The reaction Hf(OtBu)4 → C16H35HfO4* + H* (by C-H scission; Hf(OtBu)4 = tetrakis(tert-butoxo)hafnium) at a full inhibitor layer of acetic acid (bound by AcOH → C2H3O2* + ½ H2; 6.7 per nm²), less one molecule per cell, on pristine Cu(111) (surface cell area 1.48 nm²) was studied in r²SCAN+rVV10 (remark: the inhibitors move aside, over an unknown barrier), where its atoms-in-molecules (AIM) charge of the reacting Cu atom at the transition state equals 0.18 e, its atoms-in-molecules (AIM) charge of the reacting C atom at the transition state equals -0.20 e and its atoms-in-molecules (AIM) charge of the reacting H atom at the transition state equals -0.12 e.